Calculated properties

Q: What does PET-OMAD-S (machine-learned potential) give for GeS2 (Fdd2) (+1.6% uniaxial strain along [010], other dimensions held)?
A: The total energy per atom referenced to zero strain is 1.054 meV per atom and the uniaxial tensile stress (negative in compression) is 0.753 GPa.

Task: estimate the DFT-PBEsol result for monoclinic CaGaAlSe2S2 (P2_1, no. 4) (ε_biax = +0.8% in the (010) plane).
Answer: total energy per atom referenced to zero strain 1.040 meV per atom and mean biaxial stress (tension positive) 0.856 GPa

Task: estimate the PET-OMAD-S (machine-learned potential) result for trigonal ordered Ga0.5Al0.5P (P3m1, no. 156) (sheared by +3.6% between the [1-100] and [0001] axes).
Answer: total energy per atom referenced to zero strain 3.015 meV per atom and shear stress σ_s 1.309 GPa

Q: What does PET-OMat-S (machine-learned potential) give for delafossite PdCoO2 (R-3m, no. 166) (+1.6% (10-10) biaxial strain, out-of-plane dimension fixed)?
A: The total energy per atom referenced to zero strain is 7.713 meV per atom and the mean biaxial stress (tension positive) is 7.215 GPa.

Q: What does DFT-PBEsol give for tetragonal Ti4RuPd (P4/mmm, no. 123) (-3% (001) biaxial strain, out-of-plane dimension fixed)?
A: The total energy per atom referenced to zero strain is 36.18 meV per atom and the mean biaxial stress (tension positive) is -13.55 GPa.

Task: estimate the SevenNet-0 (machine-learned potential) result for orthorhombic IrPdO4 (Cmmm, no. 65) (ε_biax = +1.5% in the (001) plane).
Answer: total energy per atom referenced to zero strain 2.893 meV per atom and mean biaxial stress (tension positive) 2.779 GPa

Task: estimate the PET-OMAD-S (machine-learned potential) result for Ga2AlNP2 (I-4m2) (-3.6% biaxial strain in the (001) plane, other dimensions held).
Answer: total energy per atom referenced to zero strain 33.61 meV per atom and mean biaxial stress (tension positive) -9.568 GPa

Task: estimate the rVV10 result for molybdenum(VI) oxide-II (uniaxial strain ε = +1.5% along [001]).
Answer: total energy per atom referenced to zero strain 0.287 meV per atom and uniaxial tensile stress (negative in compression) 0.462 GPa

Task: estimate the r2SCAN+rVV10 result for Sc2Se3 (Pnma) (+4.5% biaxial strain in the (001) plane).
Answer: total energy per atom referenced to zero strain 33.94 meV per atom and mean biaxial stress (tension positive) 5.230 GPa

Task: estimate the r2SCAN+rVV10 result for tetragonal Sr2ScSbO6 (I4/m, no. 87) (ε_biax = +0.8% in the (110) plane).
Answer: total energy per atom referenced to zero strain 1.805 meV per atom and mean biaxial stress (tension positive) 2.759 GPa

Task: estimate the MACE-MPA-0 (machine-learned potential) result for Cr3Si-type Nb3Rh (+2% (111) biaxial strain, out-of-plane dimension fixed).
Answer: total energy per atom referenced to zero strain 17.54 meV per atom and mean biaxial stress (tension positive) 7.728 GPa

Task: estimate the DFT-r2SCAN result for Cu2ZnSiS4 (Pmn21) (-1.5% biaxial strain in the (001) plane).
Answer: total energy per atom referenced to zero strain 4.437 meV per atom and mean biaxial stress (tension positive) -2.687 GPa

Q: What does PET-OMat-S (machine-learned potential) give for LiScSn2O6 (R3) (+2.4% uniaxial strain along [0001], other dimensions held)?
A: The total energy per atom referenced to zero strain is 4.469 meV per atom and the uniaxial tensile stress (negative in compression) is 4.894 GPa.

Q: What does DFT-r2SCAN give for orthorhombic zinc metatitanate (Cmc2_1, no. 36) (uniaxial strain ε = +1.5% along [010])?
A: The total energy per atom referenced to zero strain is 1.190 meV per atom and the uniaxial tensile stress (negative in compression) is 2.422 GPa.

Q: What does DFT-PBEsol give for monoclinic Cu2SiS3 (Cc) (+3% biaxial strain in the (001) plane, other dimensions held)?
A: The total energy per atom referenced to zero strain is 19.99 meV per atom and the mean biaxial stress (tension positive) is 5.830 GPa.

Task: estimate the PET-OMat-S (machine-learned potential) result for Zn2SiO4-III (Pnma) (+0.5% biaxial strain in the (010) plane).
Answer: total energy per atom referenced to zero strain 0.248 meV per atom and mean biaxial stress (tension positive) 0.632 GPa

Task: estimate the PBEsol+D3(BJ)-ATM result for orthorhombic tantala (Cmmm, no. 65) (sheared by +1.5% between the [001] and [100] axes).
Answer: total energy per atom referenced to zero strain 0.601 meV per atom and shear stress σ_s 0.939 GPa

Task: estimate the DFT-PBEsol result for tetragonal ordered Sc0.75In0.25N (P4/mmm, no. 123) (uniaxial strain ε = +1% along [001]).
Answer: total energy per atom referenced to zero strain 1.002 meV per atom and uniaxial tensile stress (negative in compression) 2.797 GPa

Task: estimate the DFT (LDA) result for trigonal LiIrTe2 (P-3m1, no. 164) (sheared by +2.25% between the [11-20] and [1-100] axes).
Answer: total energy per atom referenced to zero strain 1.650 meV per atom and shear stress σ_s 1.111 GPa

Q: What does rev-vdW-DF2 give for cubic Cs2NaIrCl6 (Fm-3m, no. 225) (uniaxial strain ε = +0.8% along [110])?
A: The total energy per atom referenced to zero strain is -1.092 meV per atom and the uniaxial tensile stress (negative in compression) is 0.314 GPa.

Task: estimate the optB88-vdW result for rhombohedral Sc2PbSnO6 (R3, no. 146) (ε_biax = +3% in the (0001) plane).
Answer: total energy per atom referenced to zero strain 20.39 meV per atom and mean biaxial stress (tension positive) 8.302 GPa

Task: estimate the r2SCAN+D3(BJ) result for 2H-WSe2 (P63/mmc) (-3% uniaxial strain along [0001], other dimensions held).
Answer: total energy per atom referenced to zero strain 3.920 meV per atom and uniaxial tensile stress (negative in compression) -2.115 GPa

Q: What does DFT-PBEsol give for orthorhombic CsCuSe (Cmcm, no. 63) (+2.4% [100] uniaxial strain, lateral dimensions fixed)?
A: The total energy per atom referenced to zero strain is 1.399 meV per atom and the uniaxial tensile stress (negative in compression) is 0.524 GPa.

Task: estimate the PET-OMAD-S (machine-learned potential) result for monoclinic SrTaP2O8 (C2/m, no. 12) (ε_biax = -2% in the (001) plane).
Answer: total energy per atom referenced to zero strain 3.706 meV per atom and mean biaxial stress (tension positive) -2.141 GPa